Compound; Case; Method; Remark; Result
antipolar orthorhombic (Pbca) Hf0.5Zr0.5O2 with C on 1.56% of the anion sites and compensating vacancies on 1.56% of the O sites; stress-free, one quasi-random Hf16Zr16CO62 cell; r²SCAN+rVV10; -; "effective coordination number of Hf 6.7; mean bond length at Hf sites 2.134 Å; effective coordination number of Zr 6.7; mean bond length at Zr sites 2.150 Å; effective coordination number of O 3.4; mean bond length at O sites 2.140 Å"
Ge-substituted perovskite SrHfO3 (1 Ge on Hf sites per 8 formula units); R-3 structure at its equilibrium lattice parameters; r²SCAN+rVV10; "not checked against measurements; functionals give different space groups"; "effective coordination number of Hf 6; largest hafnium shift from the ideal position 0.00 Å; average distance from Ge to its bonded neighbors 1.936 Å; shortest Ge bond length 1.936 Å; effective coordination number of Ge 6; largest germanium shift from the ideal position 0.00 Å"